crystal, system, method, remark, result
a 5-layer stack of WSe2 in AbA CaC AbA BaB AcA stacking, "sites lettered from the bottom, anions in capitals", DFT (LDA), not checked against measurements, interlayer spacing between layers 1 and 2 from the bottom (nearest atomic planes) 3.082 Å; interlayer spacing between layers 2 and 3 from the bottom (nearest atomic planes) 3.090 Å; interlayer spacing between layers 3 and 4 from the bottom (nearest atomic planes) 3.071 Å; interlayer spacing between layers 4 and 5 from the bottom (nearest atomic planes) 3.082 Å
4L MoS2 (AbA/CaC/AbA/BaB), "site letters run upward through the stack, cations lowercase and anions uppercase", optB86b-vdW, not checked against measurements, interlayer spacing between layers 1 and 2 from the bottom (nearest atomic planes) 3.037 Å; interlayer spacing between layers 2 and 3 from the bottom (nearest atomic planes) 3.036 Å; interlayer spacing between layers 3 and 4 from the bottom (nearest atomic planes) 3.059 Å
8-layer stack of BN in Ab Bc Ca Ab Bc Ca Ab Bc stacking, "site letters run upward through the stack, cations lowercase and anions uppercase", DFT (LDA), not checked against measurements, interlayer spacing between layers 1 and 2 from the bottom (nearest atomic planes) 3.228 Å; interlayer spacing between layers 2 and 3 from the bottom (nearest atomic planes) 3.233 Å; interlayer spacing between layers 3 and 4 from the bottom (nearest atomic planes) 3.233 Å; interlayer spacing between layers 4 and 5 from the bottom (nearest atomic planes) 3.233 Å; interlayer spacing between layers 5 and 6 from the bottom (nearest atomic planes) 3.233 Å; interlayer spacing between layers 6 and 7 from the bottom (nearest atomic planes) 3.233 Å